r²SCAN gives V2MoSi (No. 40) a volume of 13.3 Å³ per atom.
TM predicts that Cd3S2Se (No. 9) (remark: doubtful: it includes the strain energy of another functional's geometry) has a formation energy of -0.57 eV per atom.